Computed values

formula & space group & system & method & remark & result \\
\hline
IrRhAl2 & Fm-3m & - & MS1 & - & density of states within about 0.2 eV of the Fermi level 0.307 states/eV per atom; mean Fermi velocity 4.437 10⁵ m/s \\
BaAuSn & #194 & +1.5% biaxial strain in the (11-20) plane & r2SCAN+SOC & - & volume 32.4 Å³ per atom \\
Ba$_4$SeTe$_3$ & #65 & +0.8% biaxial strain in the (001) plane & PBEsol & without LO-TO splitting & highest zone-center phonon frequency 121 cm⁻¹ \\
Zr$_6$Cr$_3$Ir$_2$Pd & #65 & - & r2SCAN+rVV10 & - & density of states within about 0.4 eV of the Fermi level 0.655 states/eV per atom; spin polarisation near the Fermi level -41.35 %; largest spin moment on one atom 2.255 μB \\